crystal & system & method & remark & adsorption energy (negative if bound) [eV] \\
\hline
GeF$_4$ on the (101) face of low-cristobalite SiO$_2$ bearing 4.9 single silanol groups per nm² & molecular adsorbate, areal density 0.61 nm⁻² & HSE06-D3//r2SCAN+rVV10 & the same calculation in r2SCAN+rVV10 missed its lab check; at best metastable, as a reacted form is lower in r2SCAN+rVV10 & -0.55 \\
MeOH adsorbed on Si(100)-(2×1), with one Cl on each dimer atom & coverage 0.85 per nm², intact & CCSD(T)-corrected RPA+rSE//r2SCAN+rVV10 & not checked against measurements & -0.21 \\
BH$_3$-adsorbed hydroxylated α-Al$_2$O$_3$ (0001) surface, 15.3 bridging OH groups/nm² & molecular adsorbate, areal density 0.73 nm⁻² & RPBE-D3//r2SCAN+rVV10 & not checked against measurements; counts from the monomer, though the vapour can be largely dimers & -1.58 \\